First-principles data

crystal  space group  system  method  remark  result
ordered Cd0.8Zn0.2Te  R3m, #160  -  r2SCAN+rVV10 with HSE06 band edges  -  p-type limit of E_F − E_V -0.38 eV; depth of the n-type pinning level below E_C -0.14 eV
(101)-oriented CrAg2Te4 surface  Imma, #74  terminated by a half-occupied layer of Cr over Ag  r2SCAN+rVV10  -  workfunction 5.19 eV
R-Nb2O5  -  Mo(Nb)  HSE06 hybrid DFT  -  (+1/0) thermodynamic transition level above the valence band edge 2.65 eV; (+1/0) thermodynamic transition level below the conduction band edge 1.16 eV
rutile TiO2  P42/mnm  Mg on Ti's site next to Mg on Ti's site  HSE06 hybrid DFT  sensitive to the host's soft mode; Mg_Ti–Mg_Ti(-4) may not be converged  pairing energy (isolated defects minus complex) for Fermi level in the middle of the gap -0.04 eV; pairing energy (isolated defects minus complex) for Fermi level at the host's own trapped electron's level -0.04 eV